DFT results

Task: estimate the GFN1-xTB (tight binding) result for trigonal ordered Ge0.75Si0.25 in P-3m1 (ε = +1.6% along [0001], all other strain components zero).
Answer: lowest zone-centre optic mode frequency (negative when imaginary) 47.55 cm-1

Task: estimate the DFT-r2SCAN result for trigonal ordered ZnS0.5Se0.5 in P3m1 (ε_biax = +0.5% in the (0001) plane).
Answer: lowest zone-centre optic mode frequency (negative when imaginary) 62.95 cm-1

Task: estimate the PET-OMat-S (machine-learned potential) result for wurtzite InN (ε_biax = -1% in the (10-10) plane).
Answer: lowest zone-centre optic mode frequency (negative when imaginary) 88.51 cm-1

Q: What does PET-OMat-S (machine-learned potential) give for trigonal Zr3V3C4 in P3m1?
A: The lowest zone-centre optic mode frequency (negative when imaginary) is -51.87 cm-1.

Q: What does PET-MAD-S 1.6 (machine-learned potential) give for tetragonal Pb3C2Ge in I-4m2?
A: The lowest zone-centre optic mode frequency (negative when imaginary) is 42.61 cm-1.

Q: What does DFT-PBEsol give for Al8P3As5 in Pm?
A: The lowest zone-centre optic mode frequency (negative when imaginary) is 60.95 cm-1.

Task: estimate the rigid-ion Morse (force field) result for trigonal CoZnO2 in P3m1 (remark: not the ground state).
Answer: lowest zone-centre optic mode frequency (negative when imaginary) 111.3 cm-1

Q: What does PET-MAD-S 1.6 (machine-learned potential) give for tetragonal TiTaCN in P4/mmm?
A: The lowest zone-centre optic mode frequency (negative when imaginary) is 128.8 cm-1.

Task: estimate the DFT-PBE result for wurtzite AlN in P63mc.
Answer: lowest zone-centre optic mode frequency (negative when imaginary) 237.2 cm-1 and one-third of the trace of the high-frequency dielectric tensor 4.542
In the lab, AlN (P63mc) shows an electronic permittivity of 4.6.

Q: What does PET-OMat-S (machine-learned potential) give for hexagonal Sc2Ta2Al3 in P6/mmm?
A: The lowest zone-centre optic mode frequency (negative when imaginary) is 100.3 cm-1.

Q: What does DFT-PBEsol give for BiScO3 in P4mm (at 16 GPa)?
A: The lowest zone-centre optic mode frequency (negative when imaginary) is -92.13 cm-1.

Q: What does PBE+D3(BJ) give for WMo3S5Se3 in Pm (+3% uniaxial strain along [010], other dimensions held)?
A: The lowest zone-centre optic mode frequency (negative when imaginary) is 28.30 cm-1, the one-third of the trace of the high-frequency dielectric tensor is 13.11 and the directionally averaged long-wavelength refractive index is 3.620.